Computed values

Within PBE0-D3(BJ), the gas-phase reaction SeHF → SeH + F is found to have a length of the Se-F bond to the dissociating ligand before dissociation of 1.753 Å, a sum of Wiberg-Mayer bond orders to the leaving ligand of 0.76, a relaxed force constant of the dissociating bond of 416 N/m, a q_Bader(LG), reactant (LG = leaving group) of -0.61 e and a D_e to unrelaxed fragments of 332 kJ/mol.